According to DFT (r2SCAN), As1 I1 O2 Pb1 (space group No. 63) (remark: doubtful: two programs disagree under PBEsol) has a total (electronic + ionic) dielectric constant of 40.3.

According to HISS, H3 Li1 Mg1 (space group No. 161) has a calculated band gap of 5.78 eV.

At the PET-OMat-S (machine-learned potential) level, Ag2CuAl3 (space group Pm) shows an incompressibility of 94 GPa.

At the WC level, Ba4SbAs (space group Cmcm) shows an average DOS within approximately ±0.4 eV of the Fermi level of 0.576 states/eV per atom.

At the DFT (r2SCAN) level, CaLuRh2 (space group P4/mmm) shows a direction-averaged Drude plasma frequency of 5.739 eV, an in-plane Drude plasma frequency of 5.838 eV, a c-axis Drude plasma frequency of 5.535 eV, a bulk resistivity × MFP, directional mean of 13.50 10⁻¹⁶ Ω m², an in-plane ρλ product of 13.08 10⁻¹⁶ Ω m² and a bulk resistivity × MFP, c direction of 14.41 10⁻¹⁶ Ω m².

At the DD-RSH-CAM level, I6 Na2 Te1 (space group No. 162) (in the Ag₂TeI₆ lattice) shows a calculated minimum direct band gap of 3.007 eV.

According to DFT (r2SCAN), Al1 In2 Mg1 (space group No. 119) (+3% biaxial strain parallel to (001)) has a lattice strain Δd/d0 of the (001) planes of -3.974 %.

At the rev-vdW-DF2 level, In3 Li1 Mn4 Sn4 (space group No. 107) (remark: doubtful: it includes the strain energy of another functional's geometry) shows a formation energy per atom of 0.10 eV per atom.

At the r2SCAN+SOC level, Cu1 In5 Zr1 (space group No. 123) shows a formation energy per atom of -0.14 eV per atom.

At the PBE0 level, Cr1 Ge2 (space group No. 180) shows a calculated minimum direct band gap of 1.953 eV.

According to LAK, Cu1 Ni1 P1 (space group No. 216) has a formation energy per atom of -0.23 eV per atom.

According to DFT (PBEsol), Cd3HgS2Se2 (space group Pmm2) (remark: doubtful: the gap is so narrow that the bands may be inverted) has a reciprocal of the direction-averaged inverse hole effective mass of 0.096 m_e.

At the MS1 level, Bi1 Li1 O1 Se1 (space group No. 129) (-2.25% biaxial strain parallel to (001)) shows a strain energy per atom of 8.968 meV/atom and an average in-plane stress (tensile positive) of -3.913 GPa.

At the DFT-LDA level, As1 Cs1 H1 K1 (space group No. 156) (in the CsKPH lattice) (remark: doubtful: it relaxed to a cell whose proportions differ from the given one's by over 8%) shows a calculated minimum direct band gap of 1.365 eV.

At the PET-OMAD-S (machine-learned potential) level, ordered Mg₀.₅Cd₀.₅Se₀.₅S₀.₅ (space group No. 25) (-0.75% biaxial strain parallel to (001)) shows a cell volume per atom of 19.9 Å^3/atom.

According to HISS+SOC, MgPO3 (space group R-3) has a calculated band gap of 4.43 eV.